Calculated properties

At the PBE level, Nb₂C(112̄0) [No. 164] (slab thickness = 6.2 Å) shows a DOS within ~0.2 eV of E_F of 0.853 states/eV per atom.